DFT results

r²SCAN+rVV10 gives a surface Mo atom (bonded to 10 Mo, and to 2 Cl of the adsorbate; 0.1 Å above the adsorbate-free surface's top heavy atom) beside the adsorbed product of the step MoCl5 → MoCl4* + Cl* on pristine Mo(110) (at a coverage of 0.89/nm²) (remark: the product may have lower forms) a shortest Mo–Mo bond of 2.68 Å, a longest Mo–Mo bond length of 3.16 Å, a d_min(Mo_surf–Cl_ads) of 2.63 Å and a distance from Mo to its farthest bonded Cl neighbour in the adsorbate of 2.85 Å.